BaCeAcN3 in P21/m; r2SCAN; hole mass (at 5° from a) 0.44 m_e; hole mass (along b) 0.98 m_e; hole mass (at 5° from the normal to the ab plane) 2.6 m_e
thortveitite-type manganese(II) pyrophosphate; r2SCAN+U; hole mass (at 27° from the normal to the bc plane) 7.4 m_e; hole mass (at 27° from c) 28 m_e; hole mass (along b) 33 m_e
MgNiSiO4 in Pnma, #62; r2SCAN+U; hole mass (along b) 2.1 m_e; hole mass (along a) 4.8 m_e; hole mass (along c) 14 m_e
Ba2AgGaS4 in P21/c, #14; r2SCAN+rVV10; hole mass (along b) 0.44 m_e; hole mass (at 8° from the normal to the ab plane) 2.8 m_e; hole mass (at 8° from a) 7.6 m_e
chalcopyrite ZGP in I-42d, #122; r2SCAN; hole mass (in the ab plane) 0.41 m_e; hole mass (along c) 0.37 m_e [lab value: hole mass = 0.5 m_e (260 to 430 K, transport), hole mass = 0.5 m_e (chalcopyrite)]
KMgSb in P4/nmm, #129; r2SCAN+rVV10; hole mass (in the ab plane) 0.41 m_e
NaCuCd2F8 in Cmmm; r2SCAN; hole mass (along c) 10 m_e; hole mass (along b) 13 m_e; hole mass (along a) 37 m_e
Cs2Ag2TiTe4 in C222, #21; r2SCAN+rVV10; hole mass (along c) 0.66 m_e; hole mass (along b) 0.77 m_e; hole mass (along a) 0.81 m_e
Li3Ni3MnO8 in P-1, #2; r2SCAN+U; hole mass (at 5° from [10−1]) 1.4 m_e; hole mass (at 19° from the normal to the ac plane) 15 m_e
K3TlNp2S6 in C2/m, #12; r2SCAN+rVV10; hole mass (along c) 1.1 m_e; hole mass (along b) 1.9 m_e; hole mass (normal to the bc plane) 36 m_e
α-FASnI3 in Amm2, #38; r2SCAN; hole mass (along c) 0.10 m_e; hole mass (along b) 0.12 m_e; hole mass (along a) 0.13 m_e
Rb2Cd2Po2S in C2/m; r2SCAN+rVV10; hole mass (along b) 0.24 m_e; hole mass (at 11° from c) 3.2 m_e; hole mass (at 11° from the normal to the bc plane) 6.0 m_e
Cs2TcBrCl5 in I4mm, #107; r2SCAN+rVV10; hole mass (in the ab plane) 4.5 m_e; hole mass (along c) 16 m_e
ordered Mg0.5Zn0.5WN2 in P-3m1, #164; r2SCAN; hole mass (in the ab plane) 0.41 m_e; hole mass (along c) 0.85 m_e
Li6Pt2O7 in P-1; r2SCAN; hole mass (at 9° from the normal to the bc plane) 3.2 m_e; hole mass (at 9° from [011]) 7.5 m_e; hole mass (at 11° from [01−1]) 9.2 m_e
SbAsF8 in P21/m, #11; r2SCAN+rVV10; hole mass (at 15° from the normal to the ab plane) 1.7 m_e; hole mass (along b) 6.2 m_e; hole mass (at 15° from a) 7.0 m_e
LiAg(NO3)2 in C2/c; r2SCAN; hole mass (at 8° from [101]) 5.2 m_e; hole mass (along b) 9.3 m_e; hole mass (at 11° from [10−1]) 16 m_e
Cs3RbV2Br9 in C2/m; r2SCAN+U+rVV10; hole mass (at 5° from [101]) 12 m_e; hole mass (at 8° from [10−1]) 49 m_e
gallium selenate in R-3, #148; r2SCAN; hole mass (in the ab plane) 13 m_e; hole mass (along c) 7.9 m_e
C7H5ONS in P21, #4; r2SCAN+rVV10; hole mass (along a) 3.0 m_e; hole mass (normal to the ab plane) 9.8 m_e; hole mass (along b) 45 m_e
RbLiCdCl4 in P21/m, #11; r2SCAN+rVV10; hole mass (along b) 0.75 m_e; hole mass (at 2° from a) 5.0 m_e; hole mass (at 2° from the normal to the ab plane) 32 m_e
vanadium dioxide in Pca21, #29; r2SCAN+U; hole mass (along b) 1.4 m_e; hole mass (along c) 2.5 m_e; hole mass (along a) 6.5 m_e
Zn2TeO5 in C2/c, #15; r2SCAN; hole mass (along [101]) 1.4 m_e; hole mass (along b) 11 m_e; hole mass (at 20° from [10−1]) 14 m_e
Tutton salt Rb2Mn(SeO4)2·6H2O; r2SCAN+U; hole mass (at 4° from a) 24 m_e